DFT results

We ran r²SCAN on Ti substituting for Co at the coincidence interface of Si-terminated CoSi2(111) with Ti(0001) (areal solute density 1/0.86 nm⁻², commensurate 7:12 surface cells, θ = 10.9°, ε(Ti) = -2.2%, -2.2%) (remark: not checked against measurements; an idealized interface, with no sites tried inside the Ti; the partner has distorted; the host has moments that may be an artifact; the interface was relaxed in a higher electronic state; the conductor would break within itself first) and found that its free-surface segregation energy from its most stable form, off the lattice sites beside an empty Co site, in bulk CoSi2 (negative if bound) (solute on the CoSi2 fracture surface) is -0.38 eV.